[r2SCAN-L] Pd₆S (P3̄1c, #163), neutral point defect Pd_{S}, 42-atom cell: density of states within about 0.4 eV of the Fermi level = 0.791 states/eV per atom
[r²SCAN] ZrFe₃B₂ (P6/mmm, #191), point defect Cr_{Fe}, 1 in 18: substitution energy = 0.12 eV
[MACE-MPA-0 (machine-learned potential)] tetragonal WO3 (P4/ncc), (101) surface, 6.6 Å film: surface energy = 0.80 J/m2
[SevenNet-0 (machine-learned potential)] SrCaZn2Cl8 (I-4): shear modulus (Hill average) = 12.05 GPa, Young's modulus (Hill average) = 32.23 GPa, highest zone-centre vibration of the computed cell = 275.5 cm⁻¹, energy of mixing from SrZnCl4 and CaZnCl4 in the I41/a structure = 2.239 meV/atom, Poisson's ratio (Hill average) = 0.337, longitudinal speed of sound in a polycrystal = 4.076 km/s
[PBEsol] KAlSe2 (C2/c): volume = 29.1 Å³/atom
[PBEsol] YTaGe (P4/nmm), (100) surface, 6.0 Å film: density of states within about 0.2 eV of the Fermi level = 1.186 states/eV per atom
[PBEsol] Ga₃Al₂N₃P₂ (R3m, #160), (112̄0) surface, 6.8 Å film: ionization energy = 5.15 eV
[PBEsol] Ba3Sr3Ca (P63/m): density of states within about 0.4 eV of the Fermi level = 1.510 states/eV per atom, shear modulus (Hill average) = 6.32 GPa, Young's modulus (Hill average) = 15.87 GPa, elastic constant C11 = 19.73 GPa, elastic constant C12 = 10.96 GPa, elastic constant C13 = 2.42 GPa
[HSE06] YTiNbIr₂ (I4̄m2, #119), (100) surface, 6.5 Å film: theoretical band gap = 0.00 eV
[SevenNet-0 (machine-learned potential)] Pd7Cu4In (P-1): volume = 14.8 Å³/atom
[r²SCAN] Cr3PtN (R-3m) (remark: not the ground state; doubtful): density of states within about 0.4 eV of the Fermi level = 1.220 states/eV per atom
[r2SCAN+rVV10] Mg₂Cd₂S₃Te (R3m, #160), (112̄0) surface, 8.4 Å film (remark: doubtful: it includes the strain energy of another functional's geometry): surface energy = 0.51 J/m2
[r2SCAN+rVV10] TiMoSeTe₃ (P3m1, #156), neutral point defect Vac_{Te} (site 2 of 6), 36-atom cell (remark: doubtful: the cell, or its vacuum, may be too small for this result): density of states within about 0.4 eV of the Fermi level = 0.289 states/eV per atom
[r²SCAN] SrAg₂InGa (Imm2, #44), (010) surface, 6.7 Å film: surface energy = 0.82 J/m2
[HSE06] Fe₂AgS₃ (Cmce, #64), point defect Cd_{Ag}, 1 in 4: density of states within about 0.4 eV of the Fermi level = 0.260 states/eV per atom
[r²SCAN] Ti₄InN₂S (P6̄m2, #187), point defect Tl_{In}, 1 in 4: substitution energy = 0.52 eV